Calculated properties

Mg$_{4}$Ag$_{3}$Ge(11$\bar{2}$0) surface [R$\bar{3}$m, No. 166], 11.6 Å thick film by PBEsol => mean density of states in a window of roughly ±0.2 eV centred on E$_{F}$ 0.361 states/eV per atom
ZrTa$_{5}$Al$_{2}$C$_{4}$ [P$\bar{3}$m1, No. 164], vanadium incorporated on the tantalum sublattice (site 3 of 3), substitution level 1/20 by r2SCAN => mean density of states in a window of roughly ±0.4 eV centred on E$_{F}$ 0.271 states/eV per atom
RbK2H2F [I4/mmm], (110) surface, 11.2 Å film by HSE06 => height difference between the highest and lowest nuclei in the film 8.583 Å, separation of the closest pair of atoms 2.769 Å
ordered Ga$_{0.25}$Al$_{0.75}$Sb [I$\bar{4}$2m, No. 121], neutral missing aluminum atom (v$_{Al}$) (site 2 of 2), supercell size: 32 atoms by HSE06 => calculated largest gap near E$_{F}$ 0.934 eV, calculated HOMO-LUMO gap 0.000 eV
Sr$_{5}$Ca$_{3}$Ni$_{2}$S$_{12}$ [R32, No. 155] by HSE06 => ρ 3.476 g/cm^3, average nearest-neighbor distance 2.547 Å, lattice constant a 11.14 Å, unit cell dimension c 14.14 Å, average distance from Ca to its 6 nearest neighbors 2.902 Å, average distance from Sr to its 6 nearest neighbors 2.952 Å
InAl$_{2}$P$_{2}$As [Cm, No. 8] by HSE06 => E$_{form}$ -0.6 eV/atom
Y$_{2}$MnS$_{4}$ [Cmc2$_{1}$, No. 36], neutral missing sulfur atom (v$_{S}$) (site 3 of 4), supercell size: 28 atoms by LDA (remark: not the ground state) => cell spin magnetic moment 18 μB, maximum local spin moment 4.223 μB
ilmenite-type MgGeO$_{3}$(10$\bar{1}$1) surface [R$\bar{3}$, No. 148], 8.2 Å thick film by TASK => electron affinity (EA) 1.6 eV